First-principles data

With PBE0-D3(BJ)//ωB97X-D3(BJ), we obtain for gaseous Mo(CH3CH2O)Cl3 (remark: the singlet is spin-contaminated, so the true gap may be twice this) a singlet energy relative to the triplet of 34.6 kJ/mol.